Calculated properties

Rb2K2IrO4 in C2/m was studied in r²SCAN, where its distance to the next valence band of its spin equals 0.47 eV.
Ta2Ru5As in Pbam was studied in r²SCAN, where its interband ε2 (0.5 eV) equals 36, its interband ε2 (0.75 eV) equals 54, its interband ε2 (1 eV) equals 30, its interband ε2 (1.25 eV) equals 24, its interband ε2 (1.5 eV) equals 32 and its interband ε2 (2 eV) equals 27.